Simulation summary

MACE-MPA-0 (machine-learned potential) run on Mo5CuAl2 (P-4m2), neutral Cu-on-Al antisite, 32-atom cell, from the pure elements finished: defect formation energy = 1.3 eV
PET-OMAD-S (machine-learned potential) run on tetragonal La2Rh2Au (P4/mbm), neutral vacant gold site (VAu), 30-atom supercell, referenced to the pure elements finished: defect formation energy = 1.5 eV
r2SCAN run on TiTa3Nb2C3 (P3m1), neutral Nb-on-Ta antisite (site 3 of 3), 36-atom cell, from the pure elements finished: defect formation energy = 0.1 eV
BEEF-vdW run on triclinic Ba2GaSnAs (P-1), neutral vacant barium site (VBa) (10-fold site), 30-atom supercell, referenced to the pure elements (remark: doubtful: it includes the strain energy of another functional's geometry) finished: defect formation energy = 3.6 eV
HSE06 run on YHfGe (P4/nmm), neutral Hf vacancy, 24-atom cell, from the pure elements (remark: doubtful: it includes the strain energy of another functional's geometry) finished: defect formation energy = 1.8 eV
optPBE-vdW run on trigonal Nb3Mn8Si (P3m1), neutral vacant niobium site (VNb) (next to 12 Mn and 4 Nb), 36-atom supercell, referenced to the pure elements (remark: doubtful: it includes the strain energy of another functional's geometry) finished: defect formation energy = 3.8 eV
PBEsol run on tetragonal TaFePt14 (P4/mmm), neutral vacant platinum site (VPt) (site 3 of 5), 32-atom supercell, referenced to the pure elements finished: defect formation energy = 1.9 eV
HSE06 run on rhombohedral Ga2Al5Sb7 (R3m), neutral vacant antimony site (VSb) (site 7 of 7), 42-atom supercell, referenced to the pure elements (remark: doubtful: it includes the strain energy of another functional's geometry) finished: defect formation energy = 4.1 eV